{"formula": "MgZn3O4", "sg": "Cm, monoclinic", "case": "temperature: 300, grain: 20, mass of: Mg, mass: 65.4", "xc": "Boltzmann equation in r2SCAN+rVV10, with Mg's mass set to 65.4", "Tr(κ_ph)/3 at T = 300 K from the phonon Boltzmann equation at the r2SCAN level, with one atomic species assigned a different mass [W m-1 K-1]": 38.64, "largest principal value of the r2SCAN BTE lattice thermal conductivity tensor at 300 K with the mass of one element artificially altered [W m-1 K-1]": 40.59, "minimum over directions of the lattice thermal conductivity κ_l at 300 K from r2SCAN Boltzmann transport with mass substitution on one element [W m-1 K-1]": 36.00, "r2SCAN-BTE phonon thermal conductivity anisotropy factor (highest/lowest direction) at 300 K after changing the atomic mass of one element": 1.13, "κ_lat (avg., isotopically pure, 300 K, r2SCAN-BTE, mass of one element modified) [W m-1 K-1]": 43.01, "mean fractional linewidth ⟨Γ/ω⟩ at T = 300 K from the phonon BTE (r2SCAN, one element assigned a different mass) [%]": 0.70}
{"formula": "BaY2MgO5", "sg": "Pnma", "case": "(100) surface", "xc": "r2SCAN", "E_surf [J m-2]": 1.2}